Calculated properties

DFT (r2SCAN) run on platinum dialuminide in Fm-3m, C1 fluorite lattice, compression ∥ [110], all other σij = 0 (remark: not checked against measurements; in r2SCAN an instability sets in before the peak) finished: ideal compressive strength (first maximum of the true stress) = 4.06 GPa, nominal compressive strain at the stress maximum = 7 %, normalised ideal strength σid/E = 0.033